Compound, Symmetry, Theory, Result
CoSbTe, P2/m, DFT-r2SCAN, Co 3d PDOS per atom integrated over occupied states 8.0; EF-referenced center of mass of the occupied Co 3d partial DOS -1.95 eV; Sb 5s PDOS per atom integrated over occupied states 1.7; EF-referenced center of mass of the occupied Sb 5s partial DOS -9.46 eV; Sb 5p PDOS per atom integrated over occupied states 3.4; EF-referenced center of mass of the occupied Sb 5p partial DOS -3.27 eV
Ir₂NpB₂C, I4/mmm, DFT-r2SCAN, B 2p PDOS per atom integrated over occupied states 2.4; EF-referenced center of mass of the occupied B 2p partial DOS -5.12 eV; C 2p PDOS per atom integrated over occupied states 3.2; EF-referenced center of mass of the occupied C 2p partial DOS -4.11 eV
In₂CdRbBr₅, I4/mcm, r2SCAN+rVV10, Rb 4p PDOS per atom integrated over occupied states 6.0; normalized first moment of the occupied Rb 4p projected density of states about the VBM -10.52 eV; Cd 4d PDOS per atom integrated over occupied states 10; normalized first moment of the occupied Cd 4d projected density of states about the VBM -8.73 eV; In 5s PDOS per atom integrated over occupied states 1.9; normalized first moment of the occupied In 5s projected density of states about the VBM -2.79 eV
Ti3CoRh2, P4/mmm, DFT-r2SCAN, Ti 3d PDOS per atom integrated over occupied states 2.8; EF-referenced center of mass of the occupied Ti 3d partial DOS -2.62 eV; Co 3d PDOS per atom integrated over occupied states 7.7; EF-referenced center of mass of the occupied Co 3d partial DOS -2.77 eV; Rh 4d PDOS per atom integrated over occupied states 8.3; EF-referenced center of mass of the occupied Rh 4d partial DOS -3.69 eV
C₃₆H₃₀Ge₂O₂, P1̄, r2SCAN+rVV10, Ge 4s PDOS per atom integrated over occupied states 0.9; normalized first moment of the occupied Ge 4s projected density of states about the VBM -8.64 eV; Ge 4p PDOS per atom integrated over occupied states 1.6; normalized first moment of the occupied Ge 4p projected density of states about the VBM -3.57 eV; H 1s PDOS per atom integrated over occupied states 0.7; normalized first moment of the occupied H 1s projected density of states about the VBM -5.63 eV
CdHg₂La, Fm3̄m, DFT-r2SCAN, La 5d PDOS per atom integrated over occupied states 3.0; EF-referenced center of mass of the occupied La 5d partial DOS -2.38 eV; La 4f PDOS per atom integrated over occupied states 0.2; EF-referenced center of mass of the occupied La 4f partial DOS -1.60 eV; Hg 5d PDOS per atom integrated over occupied states 9.9; EF-referenced center of mass of the occupied Hg 5d partial DOS -7.76 eV
gold(III) selenide (Au₂Se₃), C2/c, r2SCAN+rVV10, Au 5d PDOS per atom integrated over occupied states 9.3; normalized first moment of the occupied Au 5d projected density of states about the VBM -4.69 eV; Se 4p PDOS per atom integrated over occupied states 4.4; normalized first moment of the occupied Se 4p projected density of states about the VBM -3.13 eV
CrBi₂Se₄Cl, C2/m, r2SCAN+rVV10, Bi 6s PDOS per atom integrated over occupied states 1.9; normalized first moment of the occupied Bi 6s projected density of states about the VBM -10.35 eV; Bi 6p PDOS per atom integrated over occupied states 2.2; Cr 3d PDOS per atom integrated over occupied states 4.7; normalized first moment of the occupied Cr 3d projected density of states about the VBM -2.08 eV; Se 4p PDOS per atom integrated over occupied states 4.5
HfTiIn2, P4/mmm, DFT-r2SCAN, Hf 5d PDOS per atom integrated over occupied states 3.2; EF-referenced center of mass of the occupied Hf 5d partial DOS -1.96 eV; Ti 3d PDOS per atom integrated over occupied states 2.9; EF-referenced center of mass of the occupied Ti 3d partial DOS -1.40 eV; In 5s PDOS per atom integrated over occupied states 1.0; EF-referenced center of mass of the occupied In 5s partial DOS -6.44 eV
BaTcO4Cl, C2/m, DFT-r2SCAN, Cl 3p PDOS per atom integrated over occupied states 5.8; normalized first moment of the occupied Cl 3p projected density of states about the VBM -0.49 eV
Pd₂Ni₃CuTe₈, R3m, DFT-r2SCAN, Te 5s PDOS per atom integrated over occupied states 1.9; EF-referenced center of mass of the occupied Te 5s partial DOS -11.92 eV; Te 5p PDOS per atom integrated over occupied states 4.3; EF-referenced center of mass of the occupied Te 5p partial DOS -3.65 eV
Ca7Sn2GeN2, Cmmm, DFT-r2SCAN, Sn 5s PDOS per atom integrated over occupied states 1.6; EF-referenced center of mass of the occupied Sn 5s partial DOS -7.65 eV; Sn 5p PDOS per atom integrated over occupied states 3.6; EF-referenced center of mass of the occupied Sn 5p partial DOS -2.40 eV; Ge 4s PDOS per atom integrated over occupied states 1.7; EF-referenced center of mass of the occupied Ge 4s partial DOS -7.61 eV
Cr₂Ba₂CsH₁₁, I4/mmm, DFT-r2SCAN, H 1s PDOS per atom integrated over occupied states 1.4; normalized first moment of the occupied H 1s projected density of states about the VBM -1.75 eV
IrCo₃, P6₃/mmc, DFT-r2SCAN, Co 3d PDOS per atom integrated over occupied states 7.7; EF-referenced center of mass of the occupied Co 3d partial DOS -2.66 eV; Ir 5d PDOS per atom integrated over occupied states 8.1; EF-referenced center of mass of the occupied Ir 5d partial DOS -3.32 eV
MoAl₂Sr₃O₉, P3̄m1, DFT-r2SCAN, Al 3p PDOS per atom integrated over occupied states 0.7; normalized first moment of the occupied Al 3p projected density of states about the VBM -4.28 eV; Mo 4d PDOS per atom integrated over occupied states 3.4; normalized first moment of the occupied Mo 4d projected density of states about the VBM -5.26 eV; O 2p PDOS per atom integrated over occupied states 5.1; normalized first moment of the occupied O 2p projected density of states about the VBM -2.78 eV
SnAu₁₁La, C2/m, DFT-r2SCAN, Sn 5s PDOS per atom integrated over occupied states 1.5; EF-referenced center of mass of the occupied Sn 5s partial DOS -8.20 eV; Sn 5p PDOS per atom integrated over occupied states 3.0; EF-referenced center of mass of the occupied Sn 5p partial DOS -4.39 eV